When a Si dangling bond (backed by two N and one O) with added F near the interface of Si4O5N2 on Si(001) (1.9 Å from interface 1 on the amorphous Si4O5N2 side) is calculated with HSE (remark: one site in one model; the site was built around H, so may be tight; a lower structure may be missing; not checked against measurements), the binding energy (positive if bound) relative to interstitial F 4.7 Å into the amorphous Si4O5N2 (Fermi level at the VBM of Si) is 2.62 eV, the binding energy (positive if bound) relative to interstitial F 4.7 Å into the amorphous Si4O5N2 (Fermi level at mid-gap of Si) is 2.62 eV and the binding energy (positive if bound) relative to interstitial F 4.7 Å into the amorphous Si4O5N2 (Fermi level at the CBM of Si) is 2.62 eV.